* (101) Hf2Au2In surface (space group P4_2/mnm), 10.2-Å-thick slab: vdW-DF-cx density of electronic states g(E) within roughly 0.2 eV on either side of the Fermi level 0.611 states/eV per atom
* Ti2NbAl5 (space group I4/mmm), (100) surface, 7.8 Å film: PBEsol density of electronic states g(E) within roughly 0.2 eV on either side of the Fermi level 0.715 states/eV per atom
* (110) Heusler VNi2Al surface, 10.1-Å-thick slab: HSE06 density of electronic states g(E) within roughly 0.2 eV on either side of the Fermi level 0.429 states/eV per atom
* Ti2NbSi6 (space group C222), (001) surface, 13.1 Å film: HSE06 density of electronic states g(E) within roughly 0.2 eV on either side of the Fermi level 0.425 states/eV per atom
* (001) Pd2Al surface (space group Pnma), 15.6-Å-thick slab: HSE03 density of electronic states g(E) within roughly 0.2 eV on either side of the Fermi level 0.325 states/eV per atom
* YIrZn (space group Cmcm), (100) surface, 4.1 Å film: PBEsol density of electronic states g(E) within roughly 0.2 eV on either side of the Fermi level 0.506 states/eV per atom
* (010) Mn2Fe2Co surface (space group Fmmm), 3.9-Å-thick slab: PBEsol density of electronic states g(E) within roughly 0.2 eV on either side of the Fermi level 1.121 states/eV per atom, spin polarization P close to the Fermi level -16.70 %, maximum atom-resolved spin moment 2.502 Bohr magnetons
* PdNi2Sn4 (space group C2/m): r2SCAN+SOC density of electronic states g(E) within roughly 0.2 eV on either side of the Fermi level 0.363 states/eV per atom
* (101) V5GaGe2 surface (space group I4/mcm), 10.6-Å-thick slab: r2SCAN density of electronic states g(E) within roughly 0.2 eV on either side of the Fermi level 0.750 states/eV per atom
* (110) SnHgS2 surface (space group P-1), 9.2-Å-thick slab: r2SCAN+SOC density of electronic states g(E) within roughly 0.2 eV on either side of the Fermi level 0.166 states/eV per atom
* PtBiSe (space group P213), (001) surface, 12.9 Å film: r2SCAN density of electronic states g(E) within roughly 0.2 eV on either side of the Fermi level 0.303 states/eV per atom
* (110) InNiGe surface (space group F-43m), 10.4-Å-thick slab: rVV10 density of electronic states g(E) within roughly 0.2 eV on either side of the Fermi level 0.494 states/eV per atom
* (11-20) SrCuBi surface (space group R3m), 4.6-Å-thick slab: r2SCAN density of electronic states g(E) within roughly 0.2 eV on either side of the Fermi level 0.103 states/eV per atom
* Ca3Y (space group P4/nmm), (110) surface, 8.0 Å film: HISS density of electronic states g(E) within roughly 0.2 eV on either side of the Fermi level 0.817 states/eV per atom
* (001) rock-salt YS surface, 8.2-Å-thick slab: LDA density of electronic states g(E) within roughly 0.2 eV on either side of the Fermi level 0.347 states/eV per atom
* (100) Fe4CoPdNi2 surface (space group I4mm), 5.4-Å-thick slab: r2SCAN density of electronic states g(E) within roughly 0.2 eV on either side of the Fermi level 0.765 states/eV per atom, spin polarization P close to the Fermi level -54.60 %, maximum atom-resolved spin moment 3.325 Bohr magnetons
* (101) CaLa2Cu2O6 surface (space group I4/mmm), 11.1-Å-thick slab: vdW-DF3-opt1 density of electronic states g(E) within roughly 0.2 eV on either side of the Fermi level 0.301 states/eV per atom
* MoCr, (010) slab, roughly 11 Å in thickness, a {110} face of the cubic parent, outermost chromium substituted with vanadium: PBEsol density of electronic states g(E) within roughly 0.2 eV on either side of the Fermi level 0.875 states/eV per atom
* (001) TiTa2Nb6 surface (space group C2/m), 15.1-Å-thick slab: r2SCAN density of electronic states g(E) within roughly 0.2 eV on either side of the Fermi level 1.347 states/eV per atom
* (001) MnFe4 surface (space group I4/mmm), 7.0-Å-thick slab: PBEsol+SOC density of electronic states g(E) within roughly 0.2 eV on either side of the Fermi level 1.296 states/eV per atom, maximum atom-resolved spin moment 2.890 Bohr magnetons, maximum absolute local orbital moment 0.074 Bohr magnetons
* Ir2Rh (space group P-3m1): HISS density of electronic states g(E) within roughly 0.2 eV on either side of the Fermi level 0.670 states/eV per atom, Fermi-surface average of v_F 8.322 10⁵ m/s
* Sc2HfCu (space group P4/mmm): TASK density of electronic states g(E) within roughly 0.2 eV on either side of the Fermi level 0.999 states/eV per atom, Fermi-surface average of v_F 2.857 10⁵ m/s
* BaIrCu (space group C2/m), (100) surface, 15.9 Å film: HSE06 density of electronic states g(E) within roughly 0.2 eV on either side of the Fermi level 0.262 states/eV per atom
* Hf4NbC2N3 (space group I4mm): PBEsol density of electronic states g(E) within roughly 0.2 eV on either side of the Fermi level 0.308 states/eV per atom, G_Hill 181.5 GPa, VRH Young's modulus 447.5 GPa, elastic modulus C11 521.1 GPa, elastic modulus C12 220.0 GPa, elastic modulus C13 107.9 GPa